Computed values

Formula	Space group	Method	Formation enthalpy [eV atom⁻¹]
GdY₃O₆	P1̄	GGA-PBE	-3.5
VMnGe	P-62m	r²SCAN	-0.3
Ta5B3C	P63/mcm	r²SCAN	-0.5
KMgNiF₇	C2/m	r²SCAN	-2.6